Computed values

Q: What does DFT (PBEsol) give for tetragonal Al4Ni3Ag (P-4m2) (+0.8% uniaxial strain along [001])?
A: The average volume per atom is 13.2 Å³ per atom.

Task: estimate the DFT (PBEsol) result for zincblende Si0.5Ge0.5 (-3.6% uniaxial strain along [001]).
Answer: strain energy 9.129 meV atom⁻¹ and uniaxial stress (tension positive) -3.611 GPa

Task: estimate the HSE06 hybrid DFT result for orthorhombic ordered Cs0.75Na0.25Te (Immm) (+0.8% uniaxial strain along [001]).
Answer: longest center-to-vertex distance in the Cs coordination polyhedron 4.403 Å and average lateral strain -0.269 %

Task: estimate the vdW-DF result for hexagonal PtMo2Se2Te4 (P-6m2).
Answer: density of states N(E) averaged over approximately EF ± 0.2 eV 0.365 states/eV per atom